According to scalar-relativistic r2SCAN, an isolated pair of neutral C and Mo atoms (lowest electronic state found, spin-unrestricted) has a ⟨S²⟩(R = 0.125 Å) of 0.00, a ⟨S²⟩(R = 0.15 Å) of 0.00, a ⟨S²⟩(R = 0.2 Å) of 0.00, a ⟨S²⟩(R = 0.25 Å) of 0.00, a ⟨S²⟩(R = 0.3 Å) of 0.00 and a ⟨S²⟩(R = 0.35 Å) of 0.00.
According to scalar-relativistic r2SCAN, a two-atom system of uncharged Mn and Ag in free space (lowest electronic state found, unrestricted calculation) has a ⟨S²⟩(R = 2 Å) of 12.03, a ⟨S²⟩(R = 2.2 Å) of 12.03 and a ⟨S²⟩(R = 2.4 Å) of 12.02.